First-principles data

amorphous InGaZnO4 of low density (5.24 g/cm³), In atom (with a share of the trapped electrons; neighbours O at 2.16, 2.19, 2.29 and 2.33 Å; nearest metal Ga at 2.70 Å; 4.15 Å from the defect) at interstitial H (charge -1; as a hydroxyl; nearest metals In at 2.4 Å, In at 2.5 Å, Zn at 2.6 Å, Zn at 2.8 Å and Ga at 3.1 Å); HSE06 ΔSCF on r²SCAN geometries (remark: not checked against measurements; a learned potential made the glass; metals trap two of the electrons, and in HSE06 such forms are almost never as stable as charge +1; includes a lasting rearrangement of the glass; without the cell's charged background, about 0.2 eV higher per unit of positive charge); XPS chemical shift ΔE_b of the In 3d level relative to its mean in the defect-free film -0.50 eV
a-SiO2 surface at a coverage of 4.1 OH/nm², band of the O-H stretch of hydrogen-bonded OH bonded to Si (the 2nd highest in wavenumber of 3 such; one mode per cell) at the reacting site after the step O-H* + SiMe3(NMe2) → O-SiMe2(NMe2)* + CH4, lateral cell size 1.5 nm²; r²SCAN+rVV10 (remark: not checked against measurements; one small patch, and a learned potential made the glass; noisy force constants; the product may have lower forms); I_IR per cell (E ⊥ surface) 0.2 km/mol